Computed values

r2SCAN predicts that Co12Ag3Pd (space group P-6m2) has a magnetic moment per atom of 1.36 μB per atom. BEEF-vdW predicts that Mn3P (space group I-4) (+1.6% [001] uniaxial strain) (remark: doubtful: the run may have ended in a false, metastable or unconverged electronic or spin state) has a magnetic moment per atom of 0.14 μB per atom. LDA gives ZrMnPt2 (space group I-4m2) (spins 120° spiral) a magnetic moment per atom of 0.00 μB per atom. HSE06 gives NpB2 (space group P6/mmm) a magnetic moment per atom of 0.00 μB per atom. As measured, NpB2 (P6/mmm) has a saturation moment per atom of 0.1 μB (AlB2 type, approximate, magnetization). SOGGA gives FePd3 (space group Pmmn) (spins up-up-down-down) a magnetic moment per atom of 0.00 μB per atom. In the lab, FePd3 (Cu3Au type, Pm-3m) shows a saturation moment per atom of 1.06 μB (300 K). r2SCAN gives U2RhIn8 (space group P4/mmm) (remark: not the ground state) a magnetic moment per atom of 0.51 μB per atom. r2SCAN predicts that BiMn2F9 (space group P-3m1) has a magnetic moment per atom of 0.67 μB per atom. HSE06 gives Sr2OsRhO6 (space group R-3) a magnetic moment per atom of 0.30 μB per atom. PBEsol predicts that CoPt5 (space group C2/m) (under 16 GPa pressure) has a magnetic moment per atom of 0.51 μB per atom. PBEsol gives BaSrScRuO6 (space group F-43m) (remark: not the ground state) a magnetic moment per atom of 0.26 μB per atom. r2SCAN predicts that CrCo4Ga3 (space group P4/mmm) has a magnetic moment per atom of 0.49 μB per atom. When CoCr0.25Ga0.75 (alloy) is measured, the saturation moment per atom is 0.35 μB (0 K, quenched, bulk magnetic measurements). PBEsol gives VReFe4 (space group F-43m) (+2% biaxial strain in (001), no Poisson relaxation) a magnetic moment per atom of 0.68 μB per atom. LDA+U gives Cs2Li4ReO6 (space group P-3m1) (using the Cs2Li4UO6 cell parameters) a magnetic moment per atom of 0.07 μB per atom. LDA predicts that Hf2VS5Te (space group P3m1) has a magnetic moment per atom of 0.12 μB per atom. rev-vdW-DF2 predicts that Cr2NiAu (space group P4/mmm) has a magnetic moment per atom of 0.00 μB per atom. HSE06 predicts that Cd5CrNi2O8 (space group P4/mmm) has a magnetic moment per atom of 0.38 μB per atom. r2SCAN gives FePbGe (space group Pbcm) a magnetic moment per atom of 0.82 μB per atom. r2SCAN gives AgBa2Fe2N3 (space group Cc) a magnetic moment per atom of 0.00 μB per atom. HSE06 predicts that CsRbMgCrH6 (space group P3m1) ((10-10)-layered antiferromagnetic order) has a magnetic moment per atom of 0.00 μB per atom. PBEsol predicts that Mn2FeGe (space group P4/mmm) has a magnetic moment per atom of 1.45 μB per atom. WC gives MnFe (space group Cmme) a magnetic moment per atom of 1.39 μB per atom. PBEsol predicts that FeZn6 (space group Fm-3m) ((111)-plane biaxial strain: +1%) has a magnetic moment per atom of 0.15 μB per atom. HSEsol predicts that GdNiO2 (space group P4/mmm) (at 4 GPa) has a magnetic moment per atom of 1.99 μB per atom. LDA+SOC gives NpSe (space group Fm-3m) a magnetic moment per atom of 1.54 μB per atom.